DFT results

Sr2NiRhO6 (P21/c) by r2SCAN+U => formation energy per atom -1.9 eV per atom
AsP3 (R3) by r2SCAN meta-GGA => net magnetization 0.0 μ_B/atom
Cs2LiAsO4 (Cmc2_1) by HSE06 hybrid DFT => calculated smallest direct gap 5.82 eV
YMoBr6 (yttrium molybdenum bromide) (P321) by r2SCAN+D4 => density 4.58 g/cc, energy above the convex hull of competing phases 43 meV per atom
SiB2O5 (I-4) by HSE06 hybrid DFT => calculated Eg 7.7 eV
AgSnF8 (silver tin fluoride) (C2) by r2SCAN meta-GGA => density 4.69 g/cc, energy above the convex hull of competing phases 56 meV per atom, cohesive energy (E_coh) 3.04 eV per atom
NaFeCrO5 (C2/c) by r2SCAN+U => net magnetization 0.0 μ_B/atom
Rb2HgNiCl6 (rubidium mercury nickel chloride) (I4/mmm) by HSE06 hybrid DFT => calculated smallest direct gap 2.07 eV, density 3.98 g/cc